Simulation summary

Na2HgSnSe4 (I-4), Ga substituting for Hg, 1 in 4 by r2SCAN meta-GGA => lattice constant a 6.804 Å, lattice constant c 10.41 Å, mean distance from the doped site to its 4 nearest neighbours 2.397 Å, change in volume per atom -2.371 %